| Formula | Space group | Functional | Lowest optical-branch frequency at the BZ center (negative for an imaginary mode) [cm⁻¹] |
|---|---|---|---|
| AuNb8 | #139 | PET-MAD-S 1.6 (machine-learned potential) | 78.33 |
| CdYCsBr6 | #149 | PBEsol | 27.14 |
| WZrBaN4 | #11 | PET-OMAD-S (machine-learned potential) | -47.79 |
| Sc4Pd2Al | R-3m | PET-OMat-S (machine-learned potential) | 77.90 |
| NbZrSb | #62 | PBEsol | 59.64 |
| BiLi2CsBr6 | #148 | PBEsol | 31.23 |
| AuHf6As2 | #189 | PBEsol | 76.31 |
| Pt6CaB2 | #191 | PET-OMat-S (machine-learned potential) | 75.03 |
| Pt2IrS6 | #12 | rVV10 | 61.56 |
| Cs5AgBr4 | I4/mmm | PET-OMat-S (machine-learned potential) | 13.26 |
| Zn2AuTi | #216 | PBEsol | 120.5 |
| Rh2Cr | #139 | PBEsol | 135.0 |
| Sb6STe8 | #8 | PET-OMAD-S+D3(BJ) (machine-learned potential) | 51.10 |
| TiVC2 | P63/mmc | PBEsol | 172.4 |
| BiIrSc | #216 | PET-OMAD-S (machine-learned potential) | 125.5 |
| ZrHfC | #156 | PBEsol | 155.7 |
| Zn5NbZr4 | #123 | PET-MAD-S 1.6 (machine-learned potential) | 54.43 |
| SrCu3 | P63/mmc | PET-MAD-S 1.6 (machine-learned potential) | 40.51 |
| ZnRuHf2 | #123 | PET-MAD-S 1.6 (machine-learned potential) | 78.78 |
| Nb2ScO6 | #14 | PBEsol | 97.70 |
| MnMoP2 | P63/mmc | PBEsol | 139.1 |
| BiHf4AsP2 | #187 | MACE-MPA-0 (machine-learned potential) | 65.22 |
| ZrPtSi | P-62m | PET-MAD-S 1.6+D3(BJ) (machine-learned potential) | 73.10 |
| SrB2C2 | #127 | PET-OMat-S (machine-learned potential) | 118.4 |